DFT results

[EAM (force field)] Pd2AuCu4 [Cmcm] (remark: doubtful: it relaxed to a cell whose proportions differ from the given one's by over 8%): bulk modulus K = 142 GPa
[r2SCAN] LaNiBi [F-43m], (110) slab, 11.7 Å slab: average distance from each atom to its closest neighbor = 2.692 Å, slab thickness between the outermost nuclei = 9.732 Å, smallest interatomic separation = 2.518 Å
[r²SCAN+rVV10] Cr₃Ge [Pm-3n], Mg on the Ge site (MgGe), 1 in every 8 substituted: N(E) within ~0.4 eV of EF = 0.695 states/eV per atom
[r2SCAN] Zr6Ru5Pd [Immm], (001) surface, 13.8 Å film: N(E) within ~0.2 eV of EF = 0.608 states/eV per atom
[HSE06] delafossite CuAlO₂ [R-3m], Ti on the Cu site (TiCu), 1 in every 13 substituted: calculated width of the largest electronic gap close to EF = 1.439 eV, calculated energy of the lowest unoccupied state relative to the highest occupied state = 1.323 eV, total spin moment per cell = 3 Bohr magnetons
[r2SCAN] CaPdZn₁₁ [P-1], neutral missing Zn atom (VZn) (site 6 of 7), vs. pure elements, 26 atoms/cell: E_f = 0.82 eV
[r2SCAN] Rb₃KAu₂Sb₂ [Pm], neutral missing Rb atom (VRb) (site 3 of 3), supercell of 32 atoms: total spin moment per cell = 1 Bohr magnetons, maximum atom-resolved spin moment = 0.072 Bohr magnetons
[AM05] Mg₂SnSiP₄ [I-4], Bi on the Sn site (BiSn), 1 in every 8 substituted (remark: doubtful: the moment doesn't fit the electron count, so bands are partly filled on this k-mesh): total spin moment per cell = 0.748 Bohr magnetons, maximum atom-resolved spin moment = 0.061 Bohr magnetons
[HSE06] CaPt2Ga2 [P4/nmm], (100) surface, 6.1 Å film: N(E) within ~0.2 eV of EF = 0.209 states/eV per atom
[HSE06] HfTi₂VSi₈ [P1]: N(E) within ~0.4 eV of EF = 0.265 states/eV per atom
[HSE06] Li₂HgHF₆ [C2/m], neutral missing Li atom (VLi), vs. pure elements, 30 atoms/cell (remark: doubtful: it includes the strain energy of another functional's geometry): E_f = 6.47 eV
[r2SCAN] Fe₇Co₂ [P-3m1], (0001) slab, 7.3 Å slab: N(E) within ~0.2 eV of EF = 0.652 states/eV per atom, spin polarization P close to the Fermi level = -52.42 %, maximum atom-resolved spin moment = 3.061 Bohr magnetons